First-principles data

DFT (r2SCAN) run on TiHfSr₃O₇ in #107 finished: effective mass of electrons = 0.72 m₀
DFT (PBEsol) run on NbTaAgLiO₆ in #146 finished: effective mass of electrons = 1.29 m₀
DFT-LDA run on SrLi₂GeS₄ in #121 finished: effective mass of electrons = 0.40 m₀
DFT (PBEsol) run on YSi2NbO8 in I-4m2 (remark: doubtful) finished: effective mass of electrons = 2.23 m₀
DFT-LDA run on ordered MoSe₀.₅Te₁.₅ in #156, +1.5% (0001) biaxial strain finished: effective mass of electrons = 0.80 m₀
GFN1-xTB (tight binding) run on SnSi₅C₆ in #156, -3.6% (101̄0) biaxial strain finished: effective mass of electrons = 0.77 m₀
PBE+D3(BJ) run on ordered Ga₀.₅Al₀.₅P₀.₇₅As₀.₂₅ in #6 finished: effective mass of electrons = 0.36 m₀
DFT-LDA run on PbGeSi₄N₈ in #160 finished: effective mass of electrons = 0.33 m₀
DFT-LDA run on Li₄NCl in #166 finished: effective mass of electrons = 0.42 m₀
PBE+D3(BJ) run on PbMgO₂ in #99 finished: effective mass of electrons = 0.55 m₀
DFT (PBEsol) run on Sc₂Sn₂SeTe₄ in #8 finished: effective mass of electrons = 0.69 m₀
DFT (PBEsol) run on LAO in #140, shear strain of +3% between the [110] and [001] directions finished: effective mass of electrons = 0.65 m₀
DFT (r2SCAN) run on ordered Mg₀.₅Zn₀.₅O in #164 finished: effective mass of electrons = 0.34 m₀
PBE+D3(BJ) run on 21R-SiC in R3m, -0.75% uniaxial strain along [0001] finished: effective mass of electrons = 0.44 m₀; vs measured: unstrained SiC (alpha, wurtzite, P63mc): electron mass 0.6 m_e (300 K)
DFT (PBE) run on Te₂P₂O₉ in #9, +0.5% uniaxial deformation along [100] (remark: doubtful) finished: effective mass of electrons = 2.28 m₀
r²SCAN+rVV10 run on ordered GaSe₀.₅S₀.₅ in #187, -1.2% (0001) biaxial strain finished: effective mass of electrons = 0.60 m₀